Simulation summary

LiLaS2 (P2_12_12_1) by DFT (r2SCAN) → magnetic moment 0.00 μB per atom
MgBeTe2 (I-42d) by DFT (r2SCAN) → volume 27.8 Å³ per atom
NiSe4S2Br2 (P-1) by r2SCAN+rVV10 → density 4.37 g/cm³, energy above competing phases 102 meV/atom, cohesive energy 2.89 eV/atom
LiCAF (LiCaAlF6) (P312) by hybrid DFT (HSE06) → formation energy -3.74 eV per atom